Computed values

tetragonal Zr2Ir3PtSi4 (P-4m2) / HSE06 / density of states within about 0.4 eV of the Fermi level: 0.273 states/eV per atom
monoclinic ordered PbS0.75Se0.25(010) surface (P2_1/m), 4.2 Å thick / HSE06 / mean distance to the nearest neighbour: 2.717 Å / distance between the film's outermost nuclei: 2.131 Å / shortest distance between two atoms: 2.691 Å
monoclinic LaNiO3(010) surface (C2/c), 10.9 Å thick / HSE06 / density of states within about 0.2 eV of the Fermi level: 0.066 states/eV per atom / spin polarisation near the Fermi level: 100 % / largest spin moment on one atom: 1.166 μB
orthorhombic ordered Mg0.5Zn0.5Se (Pna2_1) / PET-OMat-S (machine-learned potential) / formation energy: -0.97 eV/atom
Au2Al (Fm-3m), (110) surface, 4.2 Å film / HSE06 / density of states within about 0.2 eV of the Fermi level: 0.270 states/eV per atom
trigonal MnCoGe (P31m) / PBEsol / lattice constant a: 6.089 Å / lattice constant c: 3.494 Å
monoclinic ZnN6 (C2), gold on the zinc site (Au_Zn), 25% Au-doped / HISS / computed widest gap near the Fermi level: 2.223 eV / computed gap between filled and empty levels: 2.026 eV / net spin moment of the cell: 1 μB / largest spin moment on one atom: 0.498 μB
chalcopyrite CdGeP2, rhenium on the cadmium site (Re_Cd), substitution level 1/10 / r²SCAN / substitution energy: 1.89 eV